First-principles data

Formula, Space group, Theory, Theoretical band gap E_g [eV]
CaCoRuP2, F222, DFT-r2SCAN, 0.00